Simulation summary

orthorhombic Rb2Mn3Te4 [Ibam, no. 72], compare: mixture by RPBE -> band gap in RPBE 1.50 eV